trigonal Cs3Fe2Cl9 in P-3m1; r2SCAN+U+rVV10; mass per unit volume: 3.58 g cm⁻³; energy relative to competing phases: 29 meV/atom
rhombohedral Ba2MnTcO6 in R-3m; r2SCAN+U; mass per unit volume: 6.52 g cm⁻³; energy relative to competing phases: 40 meV/atom
MnPt3O6 in Cmmm; r2SCAN+U; mass per unit volume: 10.69 g cm⁻³; energy relative to competing phases: -25 meV/atom
tetragonal CsTaN2 in I-42d; DFT (PBE); mass per unit volume: 6.50 g cm⁻³; energy relative to competing phases: -207 meV/atom; energy of cohesion: 5.77 eV atom⁻¹
Ta4AlGe in I422; DFT (PBE); mass per unit volume: 13.33 g cm⁻³; energy relative to competing phases: 34 meV/atom; energy of cohesion: 6.88 eV atom⁻¹; D(EF): 0.59 per eV per atom
orthorhombic BaBiAuTe3 in Cmcm; r2SCAN+rVV10; mass per unit volume: 7.94 g cm⁻³; energy of cohesion: 3.48 eV atom⁻¹
monoclinic SrTeO3 in P2_1/c; DFT (r2SCAN); mass per unit volume: 5.09 g cm⁻³; energy relative to competing phases: -11 meV/atom; energy of cohesion: 4.62 eV atom⁻¹ [observed: SrTeO3 (phase not stated): density = 4.82 g/cm³]
triclinic LiCrBO3 in P-1; r2SCAN+U; mass per unit volume: 3.33 g cm⁻³; energy relative to competing phases: 111 meV/atom
trigonal LiBaInP2 in P3m1; DFT (PBE); mass per unit volume: 4.23 g cm⁻³; energy of cohesion: 3.30 eV atom⁻¹
Li3Mg4Al3O10 in C2/m; DFT (r2SCAN); mass per unit volume: 3.50 g cm⁻³; energy relative to competing phases: 12 meV/atom; energy of cohesion: 5.50 eV atom⁻¹
Ag2Se in Pnma; DFT (r2SCAN); mass per unit volume: 8.00 g cm⁻³; energy relative to competing phases: 9 meV/atom; energy of cohesion: 2.88 eV atom⁻¹ [observed: Ag2Se (P212121): cohesive energy = 2.91 eV per atom (heats of formation); Ag2Se (orthorhombic, P212121): density = 8.2 g/cm³]
cubic Bi4Si3O12 in I-43m, no spin; DFT (r2SCAN); mass per unit volume: 7.28 g cm⁻³; energy of cohesion: 5.03 eV atom⁻¹ [observed: Bi4Si3O12 (eulytite, I-43d): density = 6.6 g/cm³]